According to HSE, P on Se's site beside a vacancy of Se in the same plane in free-standing monolayer 2H-WSe2 (remark: not checked against measurements) has an Eb (neutral defects, > 0 is attractive) of 0.10 eV.